Computed values

We ran DFT (r2SCAN) on Cu2GeSeS2 [Imm2] and found that its elastic stiffness constant C11 is 127 GPa, its elastic stiffness constant C12 is 37.1 GPa, its elastic stiffness constant C13 is 65.1 GPa, its elastic stiffness constant C22 is 135 GPa, its elastic stiffness constant C23 is 58.7 GPa and its elastic stiffness constant C33 is 104 GPa.
We ran r2SCAN+U on Tl2CuMnCl6 [I4/m] and found that its elastic stiffness constant C11 is 59.5 GPa, its elastic stiffness constant C12 is 22.0 GPa, its elastic stiffness constant C13 is 23.2 GPa, its elastic stiffness constant C33 is 33.4 GPa, its elastic stiffness constant C44 is 10.4 GPa and its elastic stiffness constant C66 is 21.2 GPa.
When SnGe2As3 [C2/m] is calculated with r2SCAN+rVV10, the elastic stiffness constant C44 is 19.3 GPa, the elastic stiffness constant C55 is 15.8 GPa, the elastic stiffness constant C66 is 35.4 GPa, the elastic stiffness constant C15 is 14.2 GPa, the elastic stiffness constant C25 is 7.9 GPa and the elastic stiffness constant C35 is 14.4 GPa.
When C8H6Cl3NO [Pc] is calculated with r2SCAN+rVV10, the elastic stiffness constant C11 is 18.9 GPa, the elastic stiffness constant C12 is 6.6 GPa, the elastic stiffness constant C13 is 6.7 GPa, the elastic stiffness constant C22 is 33.1 GPa, the elastic stiffness constant C23 is 14.1 GPa and the elastic stiffness constant C33 is 31.9 GPa.
When Pr2Zn5Pb [Cmcm] is calculated with DFT (r2SCAN), the elastic stiffness constant C44 is 32.7 GPa, the elastic stiffness constant C55 is 57.8 GPa and the elastic stiffness constant C66 is 41.5 GPa.
We ran DFT (r2SCAN) on PdPtGa2 [P21] and found that its elastic stiffness constant C46 is 3.4 GPa.
We ran DFT (r2SCAN) on RbNbTeO6 [Imma] and found that its elastic stiffness constant C11 is 248 GPa, its elastic stiffness constant C12 is 50.5 GPa, its elastic stiffness constant C13 is 74.8 GPa, its elastic stiffness constant C22 is 243 GPa, its elastic stiffness constant C23 is 72.3 GPa and its elastic stiffness constant C33 is 228 GPa.
When C22H28K2O14 [P-1] is calculated with r2SCAN+rVV10, the elastic stiffness constant C45 is -2.9 GPa, the elastic stiffness constant C46 is 3.7 GPa and the elastic stiffness constant C56 is -0.8 GPa.
We ran DFT (r2SCAN) on La2IrPdSi4 [Amm2] and found that its elastic stiffness constant C11 is 184 GPa, its elastic stiffness constant C12 is 78.8 GPa, its elastic stiffness constant C13 is 97.0 GPa, its elastic stiffness constant C22 is 179 GPa, its elastic stiffness constant C23 is 82.3 GPa and its elastic stiffness constant C33 is 208 GPa.
When Ti2CrRh [P4/mmm] is calculated with DFT (r2SCAN), the elastic stiffness constant C11 is 254 GPa, the elastic stiffness constant C12 is 137 GPa, the elastic stiffness constant C13 is 110 GPa, the elastic stiffness constant C33 is 289 GPa, the elastic stiffness constant C44 is 69.9 GPa and the elastic stiffness constant C66 is 110 GPa.
When Cu2CdGeTe3Se [Cm] is calculated with r2SCAN+rVV10, the elastic stiffness constant C46 is -0.3 GPa.
When MoRu3P2 [Pmc21] is calculated with DFT (r2SCAN), the elastic stiffness constant C11 is 425 GPa, the elastic stiffness constant C12 is 171 GPa, the elastic stiffness constant C13 is 177 GPa, the elastic stiffness constant C22 is 491 GPa, the elastic stiffness constant C23 is 225 GPa and the elastic stiffness constant C33 is 395 GPa.
We ran DFT (r2SCAN) on HfZr3CN3 [Pm-3m] and found that its elastic stiffness constant C11 is 548 GPa, its elastic stiffness constant C12 is 117 GPa and its elastic stiffness constant C44 is 152 GPa.
When PdV2Se2S4 [C2/m] is calculated with r2SCAN+rVV10, the elastic stiffness constant C11 is 47.3 GPa, the elastic stiffness constant C12 is 12.2 GPa, the elastic stiffness constant C13 is 23.4 GPa, the elastic stiffness constant C22 is 152 GPa, the elastic stiffness constant C23 is 28.6 GPa and the elastic stiffness constant C33 is 152 GPa.
We ran r2SCAN+rVV10 on Sr5YS6 [C2/m] and found that its elastic stiffness constant C46 is 16.3 GPa.
We ran r2SCAN+rVV10 on HfTi2Te4 [C2/m] and found that its elastic stiffness constant C44 is 38.4 GPa, its elastic stiffness constant C55 is 35.4 GPa, its elastic stiffness constant C66 is 53.7 GPa, its elastic stiffness constant C15 is -11.5 GPa, its elastic stiffness constant C25 is 4.6 GPa and its elastic stiffness constant C35 is 7.1 GPa.
We ran r2SCAN+rVV10 on La6P2Te3Se [C2/m] and found that its elastic stiffness constant C46 is -11.3 GPa.
When Hf2Ru5SiB2 [P4/mbm] is calculated with DFT (r2SCAN), the elastic stiffness constant C11 is 462 GPa, the elastic stiffness constant C12 is 205 GPa, the elastic stiffness constant C13 is 151 GPa, the elastic stiffness constant C33 is 497 GPa, the elastic stiffness constant C44 is 123 GPa and the elastic stiffness constant C66 is 167 GPa.
We ran DFT (r2SCAN) on BaSiO3 (barium metasilicate) [C2/c] and found that its elastic stiffness constant C11 is 97.9 GPa, its elastic stiffness constant C12 is 38.5 GPa, its elastic stiffness constant C13 is 56.0 GPa, its elastic stiffness constant C22 is 98.9 GPa, its elastic stiffness constant C23 is 56.7 GPa and its elastic stiffness constant C33 is 137 GPa.
We ran DFT (r2SCAN) on Sc4SiSe3 [P2/c] and found that its elastic stiffness constant C11 is 151 GPa, its elastic stiffness constant C12 is 42.7 GPa, its elastic stiffness constant C13 is 55.3 GPa, its elastic stiffness constant C22 is 150 GPa, its elastic stiffness constant C23 is 52.8 GPa and its elastic stiffness constant C33 is 140 GPa.
When Cr5C2 [C2/c] is calculated with DFT (r2SCAN), the elastic stiffness constant C46 is -22.2 GPa.
When BaIrP [P213] is calculated with DFT (r2SCAN), the elastic stiffness constant C11 is 138 GPa, the elastic stiffness constant C12 is 82.9 GPa and the elastic stiffness constant C44 is 43.4 GPa.
When RhPt3B2 [Pm] is calculated with DFT (r2SCAN), the elastic stiffness constant C11 is 283 GPa, the elastic stiffness constant C12 is 212 GPa, the elastic stiffness constant C13 is 257 GPa, the elastic stiffness constant C22 is 323 GPa, the elastic stiffness constant C23 is 189 GPa and the elastic stiffness constant C33 is 305 GPa.
We ran r2SCAN+rVV10 on C13H10N2O4 [P-1] and found that its elastic stiffness constant C24 is -1.9 GPa, its elastic stiffness constant C25 is 0.4 GPa, its elastic stiffness constant C26 is -0.9 GPa, its elastic stiffness constant C34 is 3.8 GPa, its elastic stiffness constant C35 is -2.4 GPa and its elastic stiffness constant C36 is -1.2 GPa.
When Ni2NbSn [P63/mmc] is calculated with DFT (r2SCAN), the elastic stiffness constant C11 is 279 GPa, the elastic stiffness constant C12 is 161 GPa, the elastic stiffness constant C13 is 134 GPa, the elastic stiffness constant C33 is 259 GPa and the elastic stiffness constant C44 is 71.1 GPa.
When La3IrIn [P21/m] is calculated with DFT (r2SCAN), the elastic stiffness constant C44 is 13.1 GPa, the elastic stiffness constant C55 is 9.3 GPa, the elastic stiffness constant C66 is 20.8 GPa, the elastic stiffness constant C15 is 1.6 GPa, the elastic stiffness constant C25 is -0.9 GPa and the elastic stiffness constant C35 is -9.7 GPa.
When Ni3Au2Zn4 [C2/m] is calculated with DFT (r2SCAN), the elastic stiffness constant C46 is -0.5 GPa.
We ran DFT (r2SCAN) on RhPtGa3 [Immm] and found that its elastic stiffness constant C11 is 188 GPa, its elastic stiffness constant C12 is 145 GPa, its elastic stiffness constant C13 is 128 GPa, its elastic stiffness constant C22 is 198 GPa, its elastic stiffness constant C23 is 120 GPa and its elastic stiffness constant C33 is 223 GPa.
We ran DFT (r2SCAN) on Y4SbAsS2 [P2/m] and found that its elastic stiffness constant C46 is 21.6 GPa.
When Ti3Ga4 [I4/mmm] is calculated with DFT (r2SCAN), the elastic stiffness constant C11 is 211 GPa, the elastic stiffness constant C12 is 100 GPa, the elastic stiffness constant C13 is 73.8 GPa, the elastic stiffness constant C33 is 177 GPa, the elastic stiffness constant C44 is 62.9 GPa and the elastic stiffness constant C66 is 122 GPa.
When Ca3Cu2O5 [Immm] is calculated with DFT (r2SCAN), the elastic stiffness constant C44 is 123 GPa, the elastic stiffness constant C55 is 43.3 GPa and the elastic stiffness constant C66 is 41.6 GPa.
We ran DFT (r2SCAN) on CaMgP2O7 [P-1] and found that its elastic stiffness constant C24 is -7.0 GPa, its elastic stiffness constant C25 is -0.9 GPa, its elastic stiffness constant C26 is 19.0 GPa, its elastic stiffness constant C34 is -13.1 GPa, its elastic stiffness constant C35 is -16.4 GPa and its elastic stiffness constant C36 is -14.7 GPa.